Computed values

- Cs2IrPdO6 (space group P-3m1, No. 164), neutral Cs(i) defect, 30-atom cell: DFT (PBEsol) (remark: not the ground state; doubtful: the moment doesn't fit the electron count, so bands are partly filled on this k-mesh) M_tot per cell 2.254 μ_B, largest single-site spin moment (m_max) 1.042 μ_B
- Mg2Cd2S3Te (space group R3m, No. 160), Bi(Te) defect, 1 in 4: HSE06 hybrid DFT (remark: doubtful) M_tot per cell 0.000 μ_B, largest single-site spin moment (m_max) 0.000 μ_B
- rhombohedral cadmium metastannate, Cu(Cd) defect, 1 in 8: PBEsol+U M_tot per cell 1 μ_B, largest single-site spin moment (m_max) 0.578 μ_B
- beta-lithium iron(II) phosphate, Cr(Fe) defect, 1 in 4: rMS-RPBEl M_tot per cell 15.93 μ_B, largest single-site spin moment (m_max) 3.711 μ_B
- gamma-GaSe (space group R3m), Co substituting for Se (site 2 of 2), 1 in 14: r²SCAN+rVV10 M_tot per cell 1 μ_B, largest single-site spin moment (m_max) 1.573 μ_B
- NaI3O8 (space group P-4, No. 81), P(O) defect (site 4 of 4), 3.12% P: r2SCAN meta-GGA M_tot per cell 1 μ_B, largest single-site spin moment (m_max) 0.530 μ_B
- CrFeRh14 (space group P4/mmm, No. 123), neutral v(Rh) defect (site 2 of 5), 32-atom cell: DFT (PBEsol) (remark: doubtful) M_tot per cell 6.469 μ_B
- pyrite platinum dinitride, Bi(Pt) defect, 1 in 8: r2SCAN meta-GGA (remark: doubtful: the moment doesn't fit the electron count, so bands are partly filled on this k-mesh) M_tot per cell 0.812 μ_B, largest single-site spin moment (m_max) 0.067 μ_B
- scheelite-type lutetium vanadate, Ti(Lu) defect, 1 in 4: r²SCAN+D3(BJ) M_tot per cell 0.999 μ_B, largest single-site spin moment (m_max) 0.711 μ_B
- Cs3Na3As2 (space group R-3m, No. 166), neutral v(Cs) defect (13-fold site), 32-atom cell: DFT (PBEsol) (remark: doubtful: the moment doesn't fit the electron count, so bands are partly filled on this k-mesh) M_tot per cell 0.827 μ_B, largest single-site spin moment (m_max) 0.125 μ_B
- Al3B3As4Sb2 (space group P3m1, No. 156), Te(As) defect (site 2 of 4), 1 in 12: DFT (PBEsol) (remark: doubtful) M_tot per cell 0.125 μ_B, largest single-site spin moment (m_max) 0.016 μ_B
- BaSbAsO6 (space group P312), neutral H interstitial, 27-atom cell: SCAN+rVV10 M_tot per cell 1 μ_B, largest single-site spin moment (m_max) 0.253 μ_B